Computed values

## BaAl2PbO6 (R-3)
DFT-PBEsol results
Debye temperature derived from elastic moduli: 401.9 K

## HfV₃CN₃ (Amm2)
DFT-PBEsol results
Debye temperature derived from elastic moduli: 724.1 K

## zinc hafnium oxide Zn₂HfO₄ (Cmmm)
DFT-PBEsol results
Debye temperature derived from elastic moduli: 393.3 K

## sodium gallium selenide NaGaSe₂ (P3̄m1)
DFT-PBEsol results
Debye temperature derived from elastic moduli: 263.1 K